Ba<sub>3</sub>ZnMo<sub>2</sub>O<sub>9</sub> (space group C2) by r2SCAN+U => calculated direct gap E<sub>g</sub>^dir 0.91 eV
TlMgBr<sub>2</sub>Cl (space group P4/mmm) by r2SCAN+rVV10 => calculated direct gap E<sub>g</sub>^dir 3.92 eV, calculated SOC-corrected band gap 3.36 eV
La<sub>2</sub>NiMnO<sub>6</sub> (space group C2/m) by r2SCAN+U => calculated direct gap E<sub>g</sub>^dir 2.38 eV
Na<sub>2</sub>CePmS<sub>4</sub> (space group P2/m) by DFT-HSE06 (remark: 4f levels left out) => calculated direct gap E<sub>g</sub>^dir 2.79 eV
CH<sub>3</sub>ClN<sub>4</sub>O<sub>4</sub> (space group P2<sub>1</sub>/c) by r2SCAN+rVV10 => calculated direct gap E<sub>g</sub>^dir 4.79 eV
Li<sub>2</sub>Ba<sub>3</sub>Si<sub>2</sub> (space group Pbcm) by DFT-HSE06 => calculated direct gap E<sub>g</sub>^dir 0.65 eV, calculated SOC-corrected band gap 0.56 eV
FrNiGaF<sub>6</sub> (space group Imma) by DFT-HSE06 => calculated direct gap E<sub>g</sub>^dir 5.81 eV, calculated SOC-corrected band gap 5.77 eV
CaMoO<sub>3</sub>(SeO<sub>3</sub>) (space group P-1) by DFT-HSE06 => calculated direct gap E<sub>g</sub>^dir 3.42 eV, calculated SOC-corrected band gap 3.41 eV